* SrCaF₂ (space group R3̄m): DFT-LDA C33 88.89 GPa, C44 23.26 GPa, Hill-averaged Poisson ratio 0.319, v_L (polycrystal) 5.246 km/s, shear sound speed (polycrystalline) 2.707 km/s, Debye temperature (elastic) 325.1 K
* zinc-blende ZnSe, [110] axis strained uniaxially by +2.25%: r2SCAN meta-GGA static k value 10 [experimental value: unstrained ZnSe (sphalerite, F-43m): static permittivity = 9.12 (single crystal, free (constant stress))]
* Hf2SnSSe5 (space group P3m1): HSE06+D3(BJ) C13 12.65 GPa, C33 51.25 GPa, C44 14.55 GPa, Hill-averaged Poisson ratio 0.224
* Sn₃Pb₃Si₂ (space group P3m1): MACE-MPA-0 (machine-learned potential) E_f 0.3 eV atom⁻¹
* CdI2-type SiS2 (space group P-3m1), -1.5% biaxial strain in the (0001) plane: DSH calculated lowest direct band-gap energy E_dir 3.349 eV
* Mg₃ZnSi₂ (space group Pn3̄m): BEEF-vdW atomic volume 20 Å³/atom
* Sc₆Bi₂SbS₃ (space group C2/m), [010] axis strained uniaxially by +1.6%: HISS atomic volume 22 Å³/atom
* Ga3Al2As3P2 (space group Cm), +1.5% shear strain between [001] and [010]: evGW0@r²SCAN calculated band gap 2.0 eV
* In5N3Sb2 (space group R-3m), on the lattice of In5N3As2: HISS near-Fermi-level density of states (DOS, window half-width ≈ 0.2 eV) 0.194 states/eV per atom
* PbSnO₃ (space group R3̄): r2SCAN meta-GGA nearest-neighbor distance averaged over all atoms 2.107 Å, lattice parameter along the a axis 5.431 Å
* CaY₂Pt₃ (space group P4/mmm): SCAN near-Fermi-level density of states (DOS, window half-width ≈ 0.2 eV) 0.451 states/eV per atom
* LaYRu₂Co₂B₄ (space group C222): DFT (PBEsol) atomic volume 14 Å³/atom